Computed values

adsorption structure of N₂ on bare, non-hydroxylated m-HfO₂(1̄11), molecular adsorption, coverage 0.76 nm⁻²
functional: HSE06-D3//r2SCAN+rVV10
E_ads (negative for stable adsorption): -0.36 eV

HF adsorbed on bare zinc-blende ZnS(110), molecular adsorption, coverage 0.82 nm⁻²
functional: ωB97M-V//r2SCAN+rVV10
remark: the same calculation in r2SCAN+rVV10 missed its lab check
E_ads (negative for stable adsorption): -0.58 eV

HCN adsorbed on Si-terminated CoSi2(111)
functional: RPBE//rev-vdW-DF2
remark: the same calculation in rev-vdW-DF2 missed its lab check
adsorption energy (negative values indicate binding): -0.70 eV
ΔE_form with CH₄, NH₃ and H₂ gases as the energy reference: 2.50 eV

EtI adsorbed on 4H-SiC(0001), with one OH on each top Si atom, molecular adsorption, coverage 1.02 nm⁻²
functional: HSE06-D3//r2SCAN+rVV10
remark: not checked against measurements; an idealized termination
E_ads (negative for stable adsorption): -0.41 eV

ZrCl4 adsorbed on α-cristobalite SiO2(101) with 4.9 single silanols per nm², coverage 0.61 per nm², intact
functional: rev-vdW-DF2//r2SCAN+rVV10
remark: the same calculation in r2SCAN+rVV10 missed its lab check
E_ads (negative for stable adsorption): -0.83 eV

AlCl2F adsorbed on Al-terminated Al3Ta(110)
functional: RPBE//rev-vdW-DF2
remark: the same calculation in rev-vdW-DF2 missed its lab check
adsorption energy (negative values indicate binding): -1.61 eV
energy of formation from Al(s), HCl(g), HF(g) and H₂(g): -4.72 eV

ZrCp(NMe2)3 adsorbed on Ru(0001), with a quarter layer of O in hcp hollows (2×2), molecular adsorption, coverage 0.99 nm⁻²
functional: rev-vdW-DF2
remark: not checked against measurements
E_ads (negative for stable adsorption): -1.88 eV

NbCl₅ adsorbate on a hydroxylated α-Al₂O₃(0001) surface with a bridging OH coverage of 15.3 per nm², molecular adsorption, coverage 0.73 nm⁻²
functional: r2SCAN+rVV10
remark: not checked against measurements; a bond of the surface opens
E_ads (negative for stable adsorption): -1.26 eV

RuCp2 adsorbed on Si(100)-(2×1), with one NH2 and one H on each dimer, and every NH2 on the same side of the row, coverage 0.85 per nm², intact
functional: ωB97M-V//r2SCAN+rVV10
remark: not checked against measurements
E_ads (negative for stable adsorption): -0.72 eV

SiHI3 adsorbed on Si-terminated TaSi2(10-12)
functional: optB88-vdW//rev-vdW-DF2
remark: the same calculation in rev-vdW-DF2 missed its lab check
adsorption energy (negative values indicate binding): -0.77 eV
ΔE_form with HI, SiH₄ and H₂ gases as the energy reference: -2.84 eV

SiF2 adsorbed on TiN(111), with a full layer of NH in the places of the next N, coverage 1.08 per nm², intact
functional: r2SCAN+rVV10
remark: not checked against measurements; an idealized termination
E_ads (negative for stable adsorption): -2.64 eV

HF on β-Si₃N₄(0001) with 6.0 F and 6.0 NH per nm², molecular adsorption, coverage 0.67 nm⁻²
functional: ωB97M-V//r2SCAN+rVV10
remark: not checked against measurements
E_ads (negative for stable adsorption): -0.33 eV